Calculated properties

Q: What does DFT-r2SCAN give for Sr3AuIn3 (C2/m)?
A: The resistivity times mean free path along worst axis is 82.7 ×10⁻¹⁶ Ω m².

Task: estimate the DFT-r2SCAN result for BaCaCuF6 (Imma).
Answer: nearest neighbours (Cu–F) 1.93 Å, nearest neighbours (Ca–F) 2.25 Å and nearest neighbours (Ba–F) 2.70 Å

Q: What does r2SCAN+U+rVV10 give for BaCu2MnCl8 (C2/m)?
A: The site moments (Cu) is -0.56 μB and the site moments (Mn) is 4.35 μB.

Q: What does DFT-r2SCAN give for Ag3Au4Ga2 (C2/m)?
A: The mean interband ε2 from 800 to 2500 nm is 44.

Q: What does DFT-r2SCAN give for ferroelectric LN (R3c)?
A: The gap slope with pressure is 7.0 meV/GPa, the computed gap slope with log volume is -0.81 eV and the hydrostatic bulk modulus is 116 GPa.
In experiments on it, the bulk modulus is 112 GPa.

Q: What does DFT-r2SCAN give for Hf5AuSb3 (P6_3/mcm)?
A: The nearest neighbours (Hf–Au) is 2.80 Å, the nearest neighbours (Hf–Hf) is 2.90 Å and the nearest neighbours (Hf–Sb) is 2.94 Å.

Task: estimate the DFT-r2SCAN result for ScCoRh2B (P4/mmm).
Answer: field gradient Vzz (Sc) -0.62 ×10²¹ V/m², field gradient's asymmetry (Sc) 0.00, quadrupole coupling size (Sc) 3.28 MHz, highest NQR line (Sc) 0.704 MHz, field gradient Vzz (Co) -7.48 ×10²¹ V/m² and field gradient's asymmetry (Co) 0.00

Q: What does DFT-r2SCAN give for La2MgSn9 (P4/mmm)?
A: The mean Bader charge (La) is 1.34 e, the mean Bader charge (Mg) is 1.53 e and the mean Bader charge (Sn) is -0.47 e.

Q: What does DFT-r2SCAN give for RhPtCu3 (C2/m)?
A: The volume is 12.9 Å³ per atom.

Task: estimate the DFT-r2SCAN result for fluorite-type platinum dialuminide.
Answer: states at Fermi level with spin-orbit coupling 0.39 per eV per atom and cohesive energy with spin-orbit coupling 5.07 eV/atom

Q: What does DFT-r2SCAN give for YAuZnIn (F-43m) (remark: metallic, and in good metals electrons carry most of the heat)?
A: The electronic thermal conductivity by Wiedemann Franz at 300 K is 48 W/(m K), the bulk over shear modulus is 3.22, the longitudinal sound speed is 3.63 km/s, the transverse sound speed is 1.70 km/s, the mean sound speed is 1.92 km/s, the Debye temperature is 209 K and the minimum lattice thermal conductivity is 0.52 W/(m K).

Q: What does DFT-HSE06 give for Zn5In2Te8 (I-4m2)?
A: The computed band gap is 1.48 eV.

Task: estimate the DFT-r2SCAN result for Zr6Cu16Al7 (Fm-3m).
Answer: colour CIELAB (L*) 80, colour CIELAB (a*) -2, colour CIELAB (b*) 9 and colour CIELAB (C*) 9

Task: estimate the DFT-r2SCAN result for LaCo5P2 (Immm).
Answer: density 7.84 g/cm³

Task: estimate the r2SCAN+rVV10 result for C12H17OP (P2_1).
Answer: volume 8.6 Å³ per atom

Q: What does r2SCAN shifted to the HSE06 gap give for La7Ta3W4O30 (P-1)?
A: The refractive index at 589 nm (perpendicular to the ac plane) is 2.14, the refractive index at 589 nm (at 13° from c) is 2.15 and the refractive index at 589 nm (along a) is 2.28.

Task: estimate the r2SCAN+rVV10 result for Rb2PuTe3 (C2/m).
Answer: band centre from the valence band top (filled shells, Te 5s) -9.57 eV, electrons per atom (filled shells, Te 5p) 4.6 and band centre from the valence band top (filled shells, Te 5p) -1.12 eV

Task: estimate the r2SCAN+rVV10 result for SrCaSn2P2 (P4mm).
Answer: wavelength (dip in reflectance) 410 nm and reflectance (dip in reflectance) 30 %

Task: estimate the DFT-r2SCAN result for Ca2La2PdPt2 (C2/m).
Answer: permittivity at 633 nm (ε1) -1.1 and permittivity at 633 nm (ε2) 11

Task: estimate the DFT-r2SCAN result for GaTi3VSe8 (R3m).
Answer: formation energy -1.18 eV per atom

Q: What does r2SCAN+rVV10 give for CaF (calcium monofluoride) (P4/nmm)?
A: The field gradient Vzz (Ca) is -1.69 ×10²¹ V/m², the field gradient's asymmetry (Ca) is 0.00, the quadrupole coupling size (Ca) is 1.67 MHz, the highest NQR line (Ca) is 0.358 MHz, the field gradient Vzz (F) is 0.74 ×10²¹ V/m² and the field gradient's asymmetry (F) is 0.00.

Task: estimate the r2SCAN+rVV10 result for Li2CeCuCl8 (P-1).
Answer: volume 22.8 Å³ per atom

Q: What does DFT-r2SCAN give for Cu3Ga (I4/mmm) (remark: metallic, and in good metals electrons carry most of the heat)?
A: The bulk over shear modulus is 3.61, the longitudinal sound speed is 4.79 km/s, the transverse sound speed is 2.15 km/s, the mean sound speed is 2.43 km/s, the Debye temperature is 315 K and the minimum lattice thermal conductivity is 0.96 W/(m K).

Task: estimate the r2SCAN+rVV10 result for Cs2AgLaI6 (P-3m1).
Answer: formation energy -1.49 eV per atom